Calculated properties

Formula	Symmetry	Case	Method	Remark	Result
hafnium zirconium titanium nitride HfZr2TiN4	P4mm	(110) surface, 4.5 Å thin film	DFT-HSE06	-	density of states N(E) averaged over approximately EF ± 0.2 eV 0.384 states/eV per atom
Hf2Ni3Cu4	C2/m	Zr substituting for Hf, 1 in 8	r2SCAN+rVV10	-	density of states N(E) averaged over approximately EF ± 0.4 eV 0.505 states/eV per atom
Hf2ZrSnS8	C2/m	sheet, 2 layers	BEEF-vdW	-	electron affinity (EA) 5.81 eV
intermetallic MgHfPt2Bi2	Fdd2	neutral Pt-on-Mg antisite defect, 24-atom simulation cell	DFT-PBEsol	-	density of states N(E) averaged over approximately EF ± 0.4 eV 0.373 states/eV per atom
Sr4BiBr5	C2/m	-	DFT-PBEsol	-	theoretical largest Eg near the Fermi energy 1.187 eV; theoretical energy of the lowest unoccupied state relative to the highest occupied state 1.187 eV
K3BAs2(110) surface	C2/c	19.0 Å thin film	PET-OMat-S+D3(BJ) (machine-learned potential)	-	γ_surf 0.35 J/m²
intermetallic Ca2AuGa	P4/mmm	-	DFT-r2SCAN	without LO-TO splitting	highest phonon wavenumber at q = 0 (without LO–TO splitting) 193 cm-1
Sr2Au2Bi	P4/mbm	-	DFT-r2SCAN	-	V/N 28.7 A^3/atom
rubidium plutonium chloride Rb2PuCl6	P-3m1	-	DFT-HSE06	-	theoretical energy of the lowest unoccupied state relative to the highest occupied state 2.960 eV; maximum spin magnetic moment on a single atom 4.241 Bohr magnetons
SnGeSi6	Amm2	neutral Ge vacancy, 64-atom cell, from the pure elements	DFT (LDA)	doubtful: it includes the strain energy of another functional's geometry	E_f 3.54 eV
CaPtSi	Pnma	-	r2SCAN-L	doubtful: it includes the strain energy of another functional's geometry	formation energy per atom -0.92 eV/atom
scandium nitride Sc2N	R-3m	-	DFT-HSE06	-	density of states N(E) averaged over approximately EF ± 0.4 eV 0.563 states/eV per atom
tin platinum oxide SnPtO4	I4_1md	-	DFT-PBEsol	-	formation energy per atom -1.13 eV/atom
Bi6O8ICl	I4/mmm	-	MACE-MPA-0 (machine-learned potential)	-	transverse elastic wave velocity in the polycrystal 1.782 km s⁻¹; ΘD (elastic) 222.2 K
intermetallic NbMoPt2Al4	Pmm2	neutral Pt vacancy (next to 6 Al, 4 Nb and 2 Pt), 32-atom simulation cell	DFT-r2SCAN	-	density of states N(E) averaged over approximately EF ± 0.4 eV 0.517 states/eV per atom
Ti3CuGa3	C2/m	neutral Ga vacancy (next to 4 Ga and 7 Ti), 42-atom cell, from the pure elements	MACE-MPA-0 (machine-learned potential)	-	E_f 2.13 eV